amorphous oxide of In and Ga in the atomic ratio 3:1, O atom (bonded to 3 In and 1 Ga; 3.81 Å from the defect) at interstitial H (charge -1; as H on metal; nearest metals In at 1.9 Å, In at 1.9 Å, In at 2.4 Å, In at 3.1 Å and In at 3.2 Å) by HSE06 on r2SCAN geometries (remark: such values missed their lab check; a learned potential made the glass; usually not the lowest form at this charge) → C_Q (e²qQ/h) of ¹⁷O -1.73 MHz
o-hafnium oxide [Pca21], La(Hf)–Mg(Hf) pair, most stable geometry for each charge state by DD-r2SCAN (remark: the pair may not be bound; not checked against measurements) → (-/3-) CTL above the VBM 2.12 eV, d(ET − EV)/dp, -1/-3 level 15 meV/GPa, rate of change with pressure of EC − ET for the (-1/-3) level -3 meV/GPa
HZO [Pc], F(O)–Y(Hf) pair, ordered alloy, lowest-energy configuration for each charge state by HSE06 (remark: not checked against measurements) → relaxation volume at charge -2, Fermi level at the top of the valence band 11.5 Å3, defect relaxation volume in charge state -2 at EF = E_CBM 8.0 Å3, rate of change of the formation energy with equibiaxial tensile strain in (001), charge -2, Fermi level at the top of the valence band -122 meV/%, formation energy change per unit tensile strain under [100] uniaxial stress, q = -2, EF at the valence band maximum 11 meV/%
amorphous indium gallium zinc oxide with an atomic ratio of In:Ga:Zn = 1:1:4, In atom (neighbours O at 2.06, 2.08 and 2.08 Å; nearest metal In at 3.27 Å; 2.82 Å from the defect) with the most spin in its sphere at an O vacancy holding one H (charge 0; as H on metal; the missing O was bonded to 1 Ga and 2 Zn; nearest metals Ga at 1.9 Å, Zn at 2.0 Å, Zn at 2.3 Å, In at 2.8 Å and Zn at 3.5 Å) by r²SCAN (remark: a learned potential made the glass; it may ionize in a larger cell; this form is never the stable one in HSE06) → atomic s spin population ρs in the PAW sphere 0.148 electrons, l = 1 projected spin population in the atom's PAW augmentation sphere 0.082 electrons, local d spin magnetization in the PAW sphere 0.003 electrons
monoclinic gallium oxide, S(O)–V(Ga) pair, CN(Ga site) = 4 O at 1.84 Å on average, CN(O site) = 3 Ga at 1.87 Å on average, total moment 0 μ_B in the +1 charge state and 1 μ_B in the 0 charge state by HISS + one-dimensional multiphonon theory with HSE06 coupling (remark: one charge is never the lowest (negative U); the same atoms are lower as another defect; a lower electronic state was found; it has rearranged away from the named sites; from an extrapolated curve; other routes probably dominate; such values missed their lab check badly, and real capture can be far faster) → electron capture cross section by direct multiphonon emission at 300 K for the defect in charge state +1 1.7e-23 cm²
silicon carbide [P63mc], Si interstitial at a threading edge dislocation, 4H polytype, b = 1/3⟨11-20⟩, line direction [0001], slip plane (1-100), lowest-energy core found, defect spacing 10.1 Å along the line by HSE06 on r2SCAN geometries (remark: not checked against measurements) → most stable charge state at the dislocation core with the Fermi level at mid-gap 0.00 e, most stable charge state in the bulk with the Fermi level at mid-gap 2 e, (+1/0) transition level above the bulk valence band maximum for the defect at the dislocation core 1.36 eV, Fermi level above the bulk VBM at which the defect in the bulk changes between charge states +3 and +2 0.87 eV, Fermi level above the bulk VBM at which the defect in the bulk changes between charge states +2 and 0 2.17 eV
amorphous In-Ga-Zn oxide (In:Ga:Zn = 2:1:1), In atom (bonded to 6 O; 3.91 Å from the defect) at interstitial H (charge +1; as a hydroxyl; nearest metals Zn at 2.5 Å, In at 2.6 Å, Zn at 2.7 Å, Ga at 2.9 Å and Zn at 2.9 Å) by r²SCAN (remark: such values missed their lab check, which had only other elements; a learned potential made the glass; includes a lasting rearrangement of the glass) → C_Q(¹¹⁵In) -305 MHz, ηQ 0.52
reaction Ir(acac)(CO)* → Ir(acac)* + CO* on Ir(100), acac: acetylacetonate by harmonic transition-state theory on rev-vdW-DF2 (remark: this method missed its lab check on barriers) → log10(kf/s⁻¹) at 200 °C 9.3, log10(kf/s⁻¹) at 300 °C 9.9, log10(kf/s⁻¹) at 400 °C 10.3, 300 °C reverse rate constant per site at unit coverages, log10(k/s⁻¹) 8.0